Simulation summary

formula & space group & theory & mixing enthalpy with respect to Immm KBa$_{2}$BiO$_{5}$ and Immm RbBa$_{2}$BiO$_{5}$ [meV per atom] \\
\hline
RbKBa4Bi2O10 & C2/m & DFT-r2SCAN & -0.025 \\